{"formula": "L12 Rh3V", "case": "Ce on the vanadium site, 1 in 8", "xc": "DFT-PBEsol", "mean density of states in a window of roughly ±0.4 eV centred on E_F [states/eV per atom]": 0.756}